Cs2GaTiS4 (space group Fddd) / HSE06 hybrid DFT / max. abs. magnetic moment per Ti atom (within atomic spheres) 0.74 Bohr magnetons
Sr2NiPtO6 (space group C2/m) / HSE06 hybrid DFT / max. abs. magnetic moment per Ni atom (within atomic spheres) 1.75 Bohr magnetons / max. abs. magnetic moment per Pt atom (within atomic spheres) 0.69 Bohr magnetons / max. abs. magnetic moment per O atom (within atomic spheres) 0.23 Bohr magnetons
KCrP2O7 (space group P21/c) / HSE06 hybrid DFT / max. abs. magnetic moment per Cr atom (within atomic spheres) 2.43 Bohr magnetons
LaRhF7 (space group P21/c) / HSE06 hybrid DFT / max. abs. magnetic moment per Rh atom (within atomic spheres) 0.61 Bohr magnetons
Cs2KVI6 (space group C2/m) / HSE06 hybrid DFT / max. abs. magnetic moment per V atom (within atomic spheres) 1.97 Bohr magnetons
CeMn2Ge4O12 (space group P4/nbm) / HSE06 hybrid DFT / max. abs. magnetic moment per Mn atom (within atomic spheres) 4.23 Bohr magnetons
Li2ZnRhF8 (space group Cmmm) / HSE06 hybrid DFT / max. abs. magnetic moment per Rh atom (within atomic spheres) 0.61 Bohr magnetons
BiZnCoO5 (space group P21/c) / HSE06 hybrid DFT / max. abs. magnetic moment per Co atom (within atomic spheres) 2.95 Bohr magnetons / max. abs. magnetic moment per O atom (within atomic spheres) 0.16 Bohr magnetons